Calculated properties

| Compound | System | Functional | Remark | Harmonic wavenumber (intensity-weighted mean) [cm-1] | Harmonic wavenumber with D in place of H [cm-1] |
|---|---|---|---|---|---|
| α-cristobalite SiO2(101) with 4.9 single silanols per nm² | band of the Si-O stretch of OH bonded to Si (mixed with the motion of the slab's own bonds; 4 modes per cell) at the reacting site after the step O-HfCl3* + glycol → O-HfCl2(OCH2CH2OH)* + HCl (earlier: HfCl4 binds at O-H and loses Cl as HCl), 1.6 nm² cell | r2SCAN+rVV10 | such values missed their lab check in r2SCAN+rVV10; the product may have lower forms | 969 | 952 |